Simulation summary

- amorphous Si3N4, surface groups: 4.3 NH2/nm² + 4.3 NH/nm², reaction [C2H2N3]* + MoCl5 → Cl* + [C2H2N3]MoCl4 at a full inhibitor layer of 1,2,4-triazole (bound by triazole + NH2* → C2H2N3* + NH3; 3.4 per nm²), lateral cell area 1.16 nm², under 10 Pa of gas: transition-state theory on r2SCAN+rVV10 (remark: not checked against measurements; from a constrained structure, not a true saddle; its edge-sharing tetrahedra may be unusually reactive; one patch of a glass that a learned potential made; the slab has a lower form; with estimated vibrations) log10 of the net turnover frequency in s⁻¹ at 250 °C, neglecting competing reactions -11.9, log10 of the net turnover frequency in s⁻¹ at 400 °C, neglecting competing reactions -9.7, log10 of the net turnover frequency in s⁻¹ at 550 °C, neglecting competing reactions -8.2
- the gas-phase dissociative ionization e⁻ + OsS2 → OsS + S⁺ + 2 e⁻: B2GP-PLYP-D3(BJ)//ωB97X-D3(BJ) (remark: not checked against measurements) thermodynamic threshold energy at 0 K 15.43 eV
- the reaction Al(CH3)2Cl2* → Al(CH3)Cl2* + CH3* on Al-terminated Al3Ti(110): harmonic transition-state theory on r2SCAN+rVV10//rev-vdW-DF2 (remark: the same calculation in rev-vdW-DF2 missed its lab check on barriers) log10 of the forward rate coefficient in s⁻¹ at 200 °C 1.5, log10 of the forward rate coefficient in s⁻¹ at 300 °C 3.5, log10 of the forward rate coefficient in s⁻¹ at 400 °C 5.0, base-10 logarithm of the per-site reverse rate constant in s⁻¹ at 300 °C and unit coverages -0.2
- amorphous In-Ga-Zn oxide (In:Ga:Zn = 1:3:6), Zn atom (neighbours O at 1.90, 1.97 and 1.98 Å; nearest metal Ga at 2.79 Å; 1.99 Å from the defect) at an O vacancy (charge +1; the missing O was bonded to 1 Ga and 3 Zn; nearest metals Ga at 1.6 Å, Zn at 2.0 Å, Zn at 2.0 Å, Zn at 2.6 Å and Zn at 3.5 Å): HSE06 on r2SCAN geometries (remark: a learned potential made the glass; this form is never the stable one in HSE06) local s spin magnetization inside the PAW sphere 0.020 electrons, α minus β p-electron population in the atom's PAW sphere 0.033 electrons, d-projected spin population within the atomic PAW sphere 0.021 electrons
- Br_Co defect 4.1 Å beneath the Al/Co-terminated (110) surface of CoAl: r2SCAN+rVV10 on rescaled rev-vdW-DF2 geometries (remark: the same calculation in rev-vdW-DF2 missed its lab check on pure metals; the slab may have a lower magnetic state) substitution energy with Br referenced to HBr(g) − ½ H2(g) and Co to ferromagnetic bulk Co 6.27 eV
- interstitial Cl in amorphous InGaZnO4 (cooling rate of 3 × 10¹² K/s), averaged over sites, Fermi level at EC, chemical potential from ½Cl2: r2SCAN (remark: a learned potential made the glass; not checked against measurements) energy required to form the defect in charge state -1 -0.68 eV
- isolated Br⁰–Re⁰ atom pair, lowest state found, E(AB) − E(A) − E(B): scalar-relativistic r2SCAN (remark: not checked against measurements) interaction energy at a separation of 0.35 Å 8955.3 eV, interaction energy at a separation of 0.4 Å 6127.7 eV, interaction energy at a separation of 0.45 Å 4324.0 eV, interaction energy at a separation of 0.5 Å 3094.7 eV, interaction energy at a separation of 0.6 Å 1617.7 eV, interaction energy at a separation of 0.7 Å 906.0 eV
- the gas-phase dissociative electron attachment e⁻ + Y(OMe) → Y + OCH3⁻: PBE0-D3(BJ)//ωB97X-D3(BJ) (remark: not checked against measurements; an atom's spin-orbit lowering may be too small) thermodynamic threshold energy at 0 K 3.56 eV
- defect complex of an oxygen vacancy and an added fluorine atom near the a-Al2O3/a-InGaZn4O7 heterointerface, 0.2 Å deep in a-Al2O3, measured from interface 1: HSE06 (remark: one site in one model; a nearby site is lower; a lower state of another sort isn't counted; a lower structure may be missing; not checked against measurements) F binding energy with EF at the valence band edge of a-InGaZn4O7 (free-atom reference, positive = bound) 3.13 eV, Eb(F) at EF = midgap of a-InGaZn4O7 (vs. free F atom, Eb > 0 means bound) 4.37 eV, detachment energy of fluorine as a free atom when the Fermi level lies at the conduction band edge of amorphous InGaZn4O7 5.60 eV
- clean monoclinic HfO2(001) slab, surface Hf atom (bonded to 5 O, and to O of the adsorbate; 0.9 Å below the adsorbate-free surface's top heavy atom) beside intact adsorbed EtOH, coverage 0.95 × 10¹⁴ cm⁻²: r2SCAN+rVV10 (remark: the surface is metastable, as it has a lower form; at best metastable, as a reacted form is lower) d_min(Hf–O) 1.99 Å, d_max(Hf–O) 2.30 Å, surface–adsorbate Hf–O bond length 2.32 Å
- aqueous equilibrium [TiO(H2O)5]²⁺ + HSO4⁻ + H⁺ ⇌ [Ti(SO4)(H2O)5]²⁺ + H2O, ligand, in any protonation state: sulfate: ωB97M-V/SMD//B3LYP-D4 with 12 explicit outer waters (remark: not checked against measurements, and ωB97M-V/SMD's mean absolute error on binding constants is 1.8 log units; a species may have a lower form) log Keq at 25 °C -5.5, standard reaction free energy ΔG° at 25 °C 31.4 kJ/mol
- H-free a-SiO_xC_y with 9 at.% C (cell composition Si42C10O64), reaction Si-O + H2O → Si-OH + H-O of one molecule with one Si-O bond, one representative site, d(Si–O) = 1.63 Å, ∠Si–O–Si = 134°, attacked Si bound to 4 O, leaving O to 2 Si: r2SCAN+rVV10 (remark: the glass is a bond-switching model) ZPE correction to the energy of the unreacted molecule next to the bond (relative to the free gas and bare glass) 0.12 eV
- CsCl-type RuAl(110) with one adsorbed H atom per cell, 101 Å² surface cell: r2SCAN + Boltzmann transport (remark: this method missed its lab check on pure metals) degree of diffuse electron scattering, 1 - p (0 when purely specular) 0.461, dρ/d(1/t) per surface in the thick-film limit, averaged over transport directions 5.03 μΩ cm nm, dρ/d(1/t) per surface in the thick-film limit, J ∥ [001] 0.74 μΩ cm nm, dρ/d(1/t) per surface in the thick-film limit, J ∥ [1-10] 9.32 μΩ cm nm, effective diffuse-scattering area per defect 5.0 Å², increase in ρt over the clean surface, normalized to 1 defect per nm² 0.55 μΩ cm nm
- Ge in place of one Si atom in the top plane of the Si-terminated PtSi(011) surface, axes b < a < c: RPBE on rescaled rev-vdW-DF2 geometries (remark: the same calculation in rev-vdW-DF2 missed its lab check on pure metals) Ge-for-Si substitution energy vs. solid germanium and silicon -0.25 eV, segregation energy relative to the equivalent site 5.1 Å below the surface (negative if this site is favored) -0.75 eV
- gas-phase reaction NiCl2(PMe3)2 → NiCl2(PMe3) + PMe3: a collision-limit estimate on ωB97M-V//PBE0-D3(BJ) (remark: not checked against measurements; unsure, as CCSD(T) disagrees; a ground state's spin is unsure) log10 of an upper bound on the high-pressure rate constant in s⁻¹ at 200 °C 6.8, log10 of an upper bound on the high-pressure rate constant in s⁻¹ at 300 °C 9.2, log10 of an upper bound on the high-pressure rate constant in s⁻¹ at 400 °C 10.8
- the gas-phase dissociative electron attachment e⁻ + CF3COMe → CF3CO + CH3⁻, parent molecule: 1,1,1-trifluoroacetone: r2SCAN-D4//ωB97X-D3(BJ) (remark: not checked against measurements) thermodynamic threshold energy at 0 K 3.67 eV
- 4H-SiC, Ti-on-Si substitution (Ti(Si)), site 2a, first shell 4 × C at 1.88 Å on average, in the dopant's best-case growth limit, with Ti at -1.97 eV and Si at -0.59 eV versus their elemental reference phases: r2SCAN with HSE06 band edges (remark: not checked against measurements) formation energy at the VBM for charge state 0 2.29 eV, formation energy at the VBM for charge state -1 5.53 eV, formation energy at the VBM for charge state -2 9.32 eV, formation energy with the Fermi level at midgap 2.29 eV
- disordered RuO2 layer on Ru(0001), with 3.8 OH per nm² (a model of ruthenium's native oxide), reaction O-H* + Ru(EtCp)2 → O-Ru(EtCp)* + EtCpH (Ru(EtCp)2 = bis(ethylcyclopentadienyl)ruthenium) at a full inhibitor layer of (dimethylamino)trimethylsilane (bound by SiMe3(NMe2) + H* → SiC3H9* + C2H7N; 2.5 per nm²), less one molecule per cell,, 1.57 nm² cell: optB88-vdW//r2SCAN+rVV10 (remark: not checked against measurements; its electronic state is in doubt; one patch of a glass that a learned potential made) reaction energy to the adsorbed products, relative to the separated reactants 0.56 eV
- TiCl4 adsorbed on TiN(111) with a full monolayer of NH at the next N lattice sites, adsorbed as the whole molecule, 1.08 per square nanometre: r2SCAN+rVV10 (remark: an idealized termination) Bader charge on the adsorbate (net, positive for electron loss) -0.59 e, work function shift upon adsorption 2.41 eV, absolute value of the Hirshfeld magnetic moment on the adsorbate 0.66 Bohr magnetons
- amorphous indium-gallium oxide (1:1 In:Ga), In atom (with a share of the trapped electrons; neighbours O at 2.20, 2.21, 2.24, 2.40 and 2.54 Å; nearest metal Ga at 2.70 Å; 1.65 Å from the defect) at an O vacancy (charge 0; the missing O was bonded to 1 In and 2 Ga; nearest metals Ga at 1.6 Å, In at 1.6 Å, Ga at 2.7 Å, Ga at 3.0 Å and In at 3.2 Å): r2SCAN ΔSCF (remark: not checked against measurements; a learned potential made the glass) EB(In 3d) − ⟨EB(In 3d, defect-free film)⟩ -0.42 eV
- loss of one Cl atom from adsorbed RhCl3 to the Rh(111) surface, leaving RhCl2* and Cl*: optB88-vdW//rev-vdW-DF2 (remark: this method puts whole depositions too far uphill) reaction energy with each species adsorbed separately -0.25 eV
- Si27C18O45H54 model of organosilicate glass (SiCOH) with a methyl-to-silicon ratio of 2:3, reaction Si-O + H2O → Si-OH + H-O of one molecule with one Si-O bond, one representative site, d(Si–O) = 1.61 Å, ∠Si–O–Si = 145°, attacked Si bound to 4 O, leaving O to 2 Si: transition-state theory on r2SCAN+rVV10 (remark: not checked against measurements; the glass is a bond-switching model; no tunnelling or back reaction) base-10 logarithm of the ZPE-inclusive rate prefactor in s⁻¹ at 900 °C 11.4
- (101) surface of α-cristobalite SiO2 with 4.9 Q³ silanols/nm², band of the Hf-O stretch of OH bonded to Hf (mixed with the bend of OH bonded to Hf; the 2nd highest in wavenumber of 3 such; one mode per cell) at the reacting site before the step Hf-O-H* + HfCl4 → Hf-O-HfCl3* + HCl (earlier: HfCl4 binds at O-H and loses Cl as HCl, then H2O replaces the grafted group's Cl with OH, releasing HCl (three times)), 1.6 nm² supercell: rev-vdW-DF2 average length of the stretching bonds 1.995 Å
- N on O's site in amorphous In-Ga oxide (In:Ga = 1:2), at an O site originally bonded to Ga at 1.86 Å, Ga at 1.87 Å, Ga at 2.06 Å: HISS (remark: a learned potential made the glass; not checked against measurements, and a related check on crystals missed; a single hole may be bound too weakly; one site in one model) (+/0) donor level below the conduction band 1.78 eV, (0/-) acceptor level below the conduction band 1.18 eV, (+/0) donor level above the valence band 2.09 eV, (0/-) acceptor level above the valence band 2.69 eV